Computed values

Ti2NbB4 [Imm2]
functional: the RPA on formation and cohesion (on r2SCAN's orbitals)
remark: from hcp Ti
formation energy in the random phase approximation: -0.93 eV atom⁻¹